Computed values

N on O's site in amorphous In-Ga-Zn oxide (In:Ga:Zn = 10:1:1), at an O site originally bonded to Ga at 1.87 Å, In at 2.19 Å, In at 2.31 Å by HSE06 (relaxed in HSE06) (remark: a learned potential made the glass; not checked against measurements, and a related check on crystals missed; one site in one model) => trap depth E_c − E_t (+1/0) 0.69 eV, trap depth E_c − E_t (0/-1) 0.10 eV, trap level E_t − E_v (+1/-1) 1.74 eV, trap level E_t − E_v (+1/0) 1.45 eV, trap level E_t − E_v (0/-1) 2.04 eV
amorphous HfO2 on amorphous SiO2, Si atom (bonded to 4 O at 1.58 to 1.77 Å; 2.4 Å from the defect's centre; 5.3 Å into the amorphous SiO2 from the interface) at interstitial H (charge +1; 5.7 Å into the amorphous SiO2 from the interface) in a stack by HSE06 hybrid DFT (remark: one small model of the interface) => IAO-derived net atomic charge q(Si) in the ground state 1.85 e
an isolated pair of neutral Mn and Fe atoms, lowest electronic state found, relative to the separate atoms by scalar-relativistic ωB97M-V (remark: not checked against measurements) => potential energy of interaction with the atoms 1.8 Å apart 2.442 eV, potential energy of interaction with the atoms 2 Å apart 1.105 eV, potential energy of interaction with the atoms 2.2 Å apart 0.352 eV
gaseous Nb(NtBu)F3⁻, doublet, anion of: (tert-butylimido)trifluoroniobium by ωB97X-D3(BJ) => Nb–N interatomic distance 1.788 Å, shortest Nb–F bond length (central atom to ligand) 1.946 Å, longest centre–ligand distance r_max(Nb–F) 1.981 Å, smallest angle subtended at niobium by two bonded fluorine atoms 92 °, widest F–Nb–F angle 134 °, narrowest F–Nb–N angle 105 °
dissociation of adsorbed AlH2Cl into adsorbed AlH2 and Cl on Ir(111) by harmonic transition-state theory on rev-vdW-DF2 (remark: this method missed its lab check on barriers; a bond is so stretched that an adsorbate may be little more than its pieces; the barrier may be far too high, as the path may not begin at the reactant's lowest pose) => log10(k_f/s⁻¹) at 200 °C -1.4, log10(k_f/s⁻¹) at 300 °C 1.1, log10(k_f/s⁻¹) at 400 °C 2.8, 300 °C reverse rate constant per site at unit coverages, log10(k/s⁻¹) 10.4
AlIr (Pm-3m), V_Al–O complex, O coordinated by 4 Al and 1 Ir, one Ir displaced from its site onto the Al sublattice, vacancy formation energy included, O referenced to O2 gas and removed Al to elemental Al by r2SCAN+rVV10 on rescaled r2SCAN geometries (remark: not checked against measurements; the real crystal is probably full of vacancies, unlike this ideal one) => solution energy without ZPE correction 1.90 eV, solution energy E_sol with r²SCAN ZPE 1.91 eV
amorphous In-Ga oxide (In:Ga = 1:1), O atom (bonded to 2 In and 2 Ga; 2.73 Å from the defect) at an O vacancy (charge +2; the missing O was bonded to 1 In and 2 Ga; nearest metals Ga at 2.3 Å, Ga at 2.3 Å, Ga at 2.6 Å, Ga at 2.8 Å and In at 3.1 Å) by LAK on r2SCAN geometries (remark: such values missed their lab check; a learned potential made the glass) => ¹⁷O NMR quadrupolar coupling parameter C_Q 3.36 MHz
AP-stacked WSe2/MoSe2 vdW heterobilayer (bottom → top, AbA BaB), sites lettered from the bottom, anions in capitals, strained to a common lattice, in an applied vertical field D/ε0, positive upward, atoms held fixed, steps are vacuum above minus below, without the applied field's own drop by r2SCAN+rVV10 (remark: not checked against measurements) => potential step at an applied field of -2 V/nm -2254.3 mV, potential step at an applied field of -1 V/nm -1144.4 mV, potential step at an applied field of -0.4 V/nm -478.5 mV, potential step at an applied field of 0 V/nm -34.7 mV, potential step at an applied field of 0.4 V/nm 409.0 mV, potential step at an applied field of 1 V/nm 1074.5 mV
free-standing (-111) slab of monoclinic (P21/c) ZrO2 with 5 cation layers, 3 NH3(ads) per side per cell, cell area 44 Å² by r2SCAN+rVV10 (remark: not checked against measurements) => bond length averaged over cation layer 1 as counted from each of the two surfaces 2.157 Å, bond length averaged over cation layer 2 as counted from each of the two surfaces 2.142 Å, bond length averaged over cation layer 3 as counted from each of the two surfaces 2.141 Å
the aqueous cleavage of the Si-O bond of Si(OH)2F-OSi(OH)3 (a cluster model of SiO2) by HF2⁻ with NH4⁺, 3 further explicit waters, etchant at 1 mol/L, its parts already together, associative path by ωB97M-V/C-PCM//B3LYP-D4 (remark: this method missed its lab check; the change with temperature is unreliable) => lg(k/s⁻¹) per bond from Eyring theory at 80 °C and c(preassociated etchant) = 1 mol/L 4.7
clean copper (111) versus OH-terminated amorphous SiO2 (4.1 OH/nm²), initial uptake of (cyclopentadienyl)tris(dimethylamido)hafnium after the inhibitor trichloro(propyl)silane (100 Pa; a full layer wherever it stays), precursor partial pressure 10 Pa by transition-state theory on optB88-vdW//r2SCAN+rVV10 (no better than guessing on published processes) (remark: r2SCAN+rVV10 missed its lab check on sticking probabilities; first steps on ideal surfaces, not a film's selectivity; one patch of a glass that a learned potential made; the slab has a lower form; this approach missed its lab check on selectivity; uptake on Cu(111) is rough) => log10 of the ratio of the uptake rate on Cu(111) to that on SiO2 at 150 °C -0.1, log10 of the ratio of the uptake rate on Cu(111) to that on SiO2 at 250 °C -0.8, log10 of the ratio of the uptake rate on Cu(111) to that on SiO2 at 350 °C -1.6
the reaction AlHI2* → AlI2* + H* on Al-terminated Al3Ta(110) by r2SCAN+rVV10//rev-vdW-DF2 (remark: this method puts whole depositions too far uphill) => ΔE of reaction with adsorbates at infinite separation 0.75 eV
low-density a-InGaZnO4 model with ρ = 5.24 g·cm⁻³, O atom (bonded to 1 Ga and 2 Zn at 1.90 to 1.96 Å), pristine structure from quench run 6 by r2SCAN with semicore states (remark: such values missed their lab check; a learned potential made the glass) => ¹⁷O NMR quadrupolar coupling parameter C_Q -2.82 MHz
Ru(EtCp)2 adsorbed on a free monolayer of MoS2, with one top S in 16 missing, adsorbed as the whole molecule, 0.72 per square nanometre by RPBE-D3//r2SCAN+rVV10 (remark: not checked against measurements; the gap nearly closes, so it's sensitive to the cell and method) => binding energy to the surface (negative if bound) -0.89 eV
rhombohedral TiBaO3, carbon at the oxygen position (C(O)), using elemental reference phases for the atomic chemical potentials by r2SCAN with HSE06 band edges (remark: an unsure finite-size correction; not checked against measurements) => E_form (E_F at midgap) 4.81 eV, most stable charge state with the Fermi level at midgap 6 e
reaction Ru(Me-amd)(CO)* → Ru(CO)* + Me-amd* on Ru(0001) precovered with 9.8 O per nm², 1.02 nm² cell, Me-amd: N,N'-dimethylacetamidinate by r2SCAN+rVV10//rev-vdW-DF2 (remark: the same calculation in rev-vdW-DF2 missed its lab check on clean surfaces' barriers; DFT didn't follow the whole path; it binds differently on the clean surface) => ΔΔE_TS (covered − clean, each vs. gas phase) 2.02 eV
transition state of the gas-phase reaction Hf(CH3O)(MeCp)2(CH3) + cyclo[NHSiH2NHSiH2] → Hf(NHSiH2NHSiH2CH3)(CH3O)(MeCp)2, singlet path; second reactant: a molecular model of a silazane ring of two Si; surface modeled: silicon nitride by ωB97X-D3(BJ) => imag. freq. (abs. value) 169 cm-1, r(Hf–Si) for the extra bond linking the two reactants 3.25 Å, Hf–Si Mayer BO (additional inter-reactant bond) 0.14, total Hirshfeld charge of the reactant 1 fragment 0.11 e
4H-SiC (P63mc), B on Si's site next to a vacancy of C, 4H polytype, charge +1, C3v symmetry by r2SCAN meta-GGA => average distance between the defect B atom and 3 neighboring C atoms 1.639 Å, net spin magnetic moment 0 Bohr magnetons
the reaction SiFI* → SiF* + I* on Si-terminated PtSi(011) (axes b < a < c) by r2SCAN+rVV10//rev-vdW-DF2 (remark: not checked against measurements) => ΔE of reaction with adsorbates at infinite separation -0.56 eV
gaseous As(NH2)2⁻, singlet, anion of: diamidoarsenic by ωB97X-D3(BJ) => zero-point energy 1.391 eV, lowest harmonic frequency 228 cm-1, ω_max (harmonic) 3593 cm-1
gaseous MoO2ClI⁺, doublet, cation of: chloroiododioxomolybdenum by ωB97X-D3(BJ) => integrated spin density on the Cl atom (Hirshfeld partitioning) 0.00, integrated spin density on the I atom (Hirshfeld partitioning) 0.95
Cl adlayer on the mixed Co/Si-terminated CoSi2(110) surface, lateral cell area: 1.21 nm² by rev-vdW-DF2 => surface work function at 0.8 adsorbates/nm² 5.11 eV, mean Bader partial charge summed over each adsorbate, at 0.8 adsorbates per square nanometer -0.64 e, surface work function at 3.3 adsorbates/nm² 5.13 eV, mean Bader partial charge summed over each adsorbate, at 3.3 adsorbates per square nanometer -0.63 e, surface work function at 4.9 adsorbates/nm² 5.12 eV, mean Bader partial charge summed over each adsorbate, at 4.9 adsorbates per square nanometer -0.63 e
amorphous InZnO_x (In/Zn = 1/2), O atom (bonded to 1 In and 3 Zn; 3.57 Å from the defect) at interstitial H (charge -1; as H on metal; nearest metals Zn at 1.6 Å, Zn at 1.8 Å, Zn at 2.3 Å, Zn at 3.1 Å and In at 3.3 Å) by LAK on r2SCAN geometries (remark: such values missed their lab check; a learned potential made the glass; usually not the lowest form at this charge; includes a lasting rearrangement of the glass; the sign means little, as η is near 1) => ¹⁷O NMR quadrupolar coupling parameter C_Q 2.07 MHz
W(110) (clean surface), (cyclopentadienyl)tris(dimethylamido)hafnium adsorbed on a full inhibitor layer of 1,3-dimethylimidazol-2-ylidene (bound by IMe → C5H7N2* + ½ H2; 3.4 per nm²), slab cell with a surface area of 1.48 nm² by r2SCAN+rVV10 => closest Hf···H contact, Hf of the molecule to H of an inhibitor 3.17 Å, vertical distance of the precursor's Hf above the undisturbed layer's highest heavy atom 3.0 Å, net Bader charge of the adsorbed molecule 0.00 e
AlN(10-10) facet whose top Al atoms each carry one OH and whose top N atoms each carry one H, etch step *Al + *OH + HF(g) → *Al-F + H2O(g) (HF turning OH into H2O), 0.93 nm² slab model by rev-vdW-DF2//r2SCAN+rVV10 (remark: not checked against measurements; the surface is metastable, as it has a lower form) => activation energy from the adsorbed state 0.30 eV, barrier height relative to the separated reactants -0.44 eV, activation energy of the reverse reaction starting from the adsorbed products 0.36 eV, overall reaction barrier, taken as the greatest climb from any state to a later one on the energy profile including desorption 0.39 eV
Er-doped polar orthorhombic ZrO2 (Pca2₁) with Er on 12.5% of cation sites and charge-compensating vacancies on 3.12% of O sites, stress-free, Zr28Er4O62 SQS supercell, one configuration by r2SCAN+rVV10 (remark: a more distorted form of the stress-free polar phase is lower) => ε_r^S (static, mean) 25.2, clamped static relative permittivity along a (long axis) 20.5, ε_22(0), electronic plus ionic, at fixed strain 25.0, static dielectric constant parallel to the polarization axis c at constant strain 30.1
CsCl-type NiAl with a smooth, uncontaminated (110) surface, surface unit cell of area 93 Å² by r2SCAN + Boltzmann transport (remark: this method missed its lab check on pure metals) => degree of diffuse electron scattering, 1 - p (0 when purely specular) 0.204, dρ/d(1/t) per surface in the thick-film limit, averaged over transport directions 2.83 μΩ cm nm, surface-scattering contribution to the resistivity–thickness product per surface, thick-film limit, current along [001] 2.68 μΩ cm nm, surface-scattering contribution to the resistivity–thickness product per surface, thick-film limit, current along [1-10] 2.97 μΩ cm nm, diffuse scattering fraction 1 - p before relaxation (0 for specular scattering) 0.176, excess resistivity × film thickness per surface, thick-film limit, assuming completely diffuse surface scattering 13.84 μΩ cm nm
polar orthorhombic (Pca21) HfO2 with C on 6.25% of the cation sites, stress-free, one quasi-random Hf30C2O64 cell, lowest unconstrained path found for polarization reversal in 32 formula units by r2SCAN+rVV10 (remark: not checked against measurements) => energy barrier for polarization reversal 53.7 meV per formula unit
quartz (SiO2) (P3_221), sulfur at the oxygen position complexed with carbon at the oxygen position (S(O)–C(O)), charge 0, atom: Si with 3 O at 1.60 to 1.62 Å and 1 S at 2.23 Å, 2.2 Å from the defect by r2SCAN meta-GGA => QTAIM atomic charge of Si in the ground state 3.06 e, change in Si Bader charge relative to the perfect crystal -0.17 e
CH3OH* dissociation to CH3* + OH* on β-Mo2N(001) (Mo/N termination) by rev-vdW-DF2 (remark: not checked against measurements) => ΔE of reaction with adsorbates at infinite separation -1.01 eV
In5Y3 (Cmcm), at the r2SCAN equilibrium geometry, lattice constants ordered b < a < c by r2SCAN meta-GGA => Fermi velocity averaged over the Fermi surface 4.98 ×10⁵ m/s
Gd-doped polar orthorhombic Hf0.5Zr0.5O2 (Pca2₁) with Gd on 6.25% of cation sites and charge-compensating vacancies on 1.56% of O sites, (111) epitaxial film, 0% biaxial strain, alloy modeled by one Hf15Zr15Gd2O63 SQS, polarization reversal of 32 formula units along the lowest path found without constraints by HSE06 on r2SCAN+rVV10 geometries (remark: not checked against measurements) => energy barrier for polarization reversal 38.1 meV per formula unit